First-principles data

According to DFT-PBEsol, the band of the O-H stretch of hydrogen-bonded OH bonded to Si (the highest in wavenumber of 3 such; one mode per cell) at the reacting site before the step O-H* + O-SiMe2(NMe2)* → (O)2SiMe2* + HNMe2 (earlier: SiMe2(NMe2)2 binds at O-H and loses NMe2 as HNMe2) on amorphous SiO₂ surface with 4.1 OH groups per nm² (lateral cell size 1.5 nm²) (remark: not checked against measurements; one small patch, and a learned potential made the glass; rough, from few k-points) has an infrared intensity (per cell, summed over both in-plane directions) of 600 km/mol. According to DFT (r2SCAN), an In atom (bonded to 6 O; 2.73 Å from the defect) at interstitial H (charge -1; as a hydroxyl; nearest metals Zn at 2.7 Å, In at 2.7 Å, Ga at 3.0 Å, Ga at 3.1 Å and In at 3.2 Å) in low-density amorphous InGaZnO₄ (5.24 g/cm³) (remark: such values missed their lab check, which had only other elements; a learned potential made the glass; metals trap two of the electrons, and in HSE06 such forms are almost never as stable as charge +1; includes a lasting rearrangement of the glass) has a quadrupole coupling C_Q of ¹¹⁵In of 292 MHz and a field-gradient asymmetry η of 0.48.